Calculated properties

tetragonal LaVO4 (I41/amd), (110) surface, 5.3 Å film
functional: r2SCAN
γ_surf: 0.7 J m-2

cubic ZnO (F-43m)
functional: PBEsol+D3
Voigt–Reuss–Hill shear modulus: 18.11 GPa
Young's modulus E in the Hill approximation: 51.94 GPa
second-order elastic constant C11: 136.7 GPa
second-order elastic constant C12: 128.8 GPa
second-order elastic constant C44: 43.28 GPa
VRH Poisson's ratio: 0.434
expt.: ZnO (P63mc): Young's modulus = 123 GPa, Poisson's ratio = 0.34; ZnO (hexagonal, P63mc): shear modulus = 45 GPa (polycrystal, 293 K)

MgZnSe2, (11-20) thin film, thickness of about 8 Å, with substitution of the outermost Se by Te
functional: PBE+U
valence band maximum below the vacuum level: 5.9 eV

orthorhombic ScTaO4 (Cmc2_1)
functional: MACE-MPA-0 (machine-learned potential)
volume: 13 Å^3/atom

trigonal SnPt3S8 (P-3m1)
functional: PET-OMat-S+D3(BJ) (machine-learned potential)
remark: without LO-TO splitting
highest-frequency Γ mode without LO–TO splitting: 340 cm-1

Pt2Mo-type VNi2 (Immm), (100) surface, 3.7 Å film
functional: MACE-MPA-0 (machine-learned potential)
γ_surf: 2.5 J m-2

BeCd3S2Se2 (P3m1), neutral Cd vacancy (next to 4 Se), 32-atom cell
functional: PBEsol
remark: doubtful
total spin moment per cell: 0.237 μB
maximum local spin moment: 0.096 μB

SrAl2Ga2 (I4/mmm)
functional: rev-vdW-DF2
remark: doubtful: it includes the strain energy of another functional's geometry
formation enthalpy: -0.4 eV atom⁻¹

cubic Mg4Cu3AuSn4 (P-43m)
functional: PET-MAD-S 1.6 (machine-learned potential)
incompressibility: 69 GPa

monoclinic CaPbF4 (P2_1/m), substitutional O impurity at the F site (O_F) (site 1 of 4), doped with 6.25% oxygen
functional: HSE06@PBE
calculated width of the largest electronic gap close to E_F: 4.061 eV
calculated ε(lowest unoccupied) − ε(highest occupied): 1.377 eV
total spin moment per cell: 1 μB
maximum local spin moment: 0.248 μB

monoclinic PdP2(001) surface (C2/c), slab thickness = 12.4 Å
functional: WC
vacuum work function: 5.0 eV

monoclinic Ti2Sn2MoSe10 (C2), two-dimensional (2D) nanosheet, 1L nanosheet
functional: LDA
electronic density of states near the Fermi level (within about 0.2 eV): 0.504 states/eV per atom

tetragonal Th3Al2 (P4/mbm), substitutional Y impurity at the Th site (Y_Th) (14-fold site), 1 of 18 replaced
functional: r2SCAN
remark: doubtful: the cells may differ in a second way, such as a distortion that only some of them made, so their differences needn't come from the stated change
electronic density of states near the Fermi level (within about 0.4 eV): 1.133 states/eV per atom

trigonal AgIn2(10-11) surface (P-3m1), slab thickness = 8.1 Å
functional: MACE-MPA-0 (machine-learned potential)
γ_surf: 0.5 J m-2

monoclinic Ni2Cu3(100) surface (C2/m), slab thickness = 10.8 Å
functional: PBEsol
mean nearest-neighbour (NN) spacing: 2.427 Å
film thickness (nucleus to nucleus): 9.826 Å
shortest nearest-neighbor distance: 2.414 Å

Au2CuSn3 (R-3c), In substituting for Au, 25% In
functional: PBEsol
a: 7.620 Å
average distance from the dopant site to its 8 nearest neighbors: 2.914 Å
ΔV/V (per-atom volumes): 4.577 %